Calculated properties

Formula	Symmetry	System	Method	Result
orthorhombic MgSnO2	Imma	uniaxial [010] strain of +1%	PBE+D3(BJ)	computed band gap 1.6 eV
Ta2TiVC4	P2/m	+2% biaxial strain in the (010) plane, other dimensions held	rev-vdW-DF2	density of states within about 0.2 eV of the Fermi level 0.416 states/eV per atom
monoclinic SnReSe2Te2	Pm	-	GGA-PBEsol	computed band gap 0.0 eV
Cu2ZnHfS4	I-4	-	PET-OMAD-S (machine-learned potential)	shear modulus (Hill average) 19.54 GPa; Young's modulus (Hill average) 54.35 GPa; elastic constant C11 99.22 GPa; elastic constant C12 72.60 GPa; elastic constant C13 74.98 GPa; elastic constant C33 101.2 GPa
trigonal NbWS3Se	P3m1	-	PBE+D3(BJ)	volume 19 Å³ per atom
orthorhombic Li8SiGeO8	Amm2	uniaxial [010] strain of +1.6%	GLLB-SC	computed band gap 7.8 eV
hexagonal GdYN2	P-6m2	under an applied pressure of 15 GPa	revPBE	net magnetic moment 1.8 μB per atom
cubic GeSnO4	F-43m	-	MACE-MPA-0 (machine-learned potential)	volume 26 Å³ per atom